the first saddle point on the reaction path for Ga–Sb bond rupture by H<sub>3</sub>PO<sub>4</sub> in water-solvated Ga(OH)<sub>2</sub>(H<sub>2</sub>O)-SbH<sub>2</sub> (cluster model for GaSb) (3 further explicit waters, etchant at 1 mol/L, a path on which the metal first binds the new group; at this point: Ga-O forms) was studied in B3LYP-D4/C-PCM, where its length of the Ga–Sb bond to the leaving group equals 2.605 Å, its magnitude of the imaginary wavenumber equals 87 1/cm, its incipient Ga–O bond length equals 2.577 Å and its bond angle between the attacking and departing groups equals 88 deg.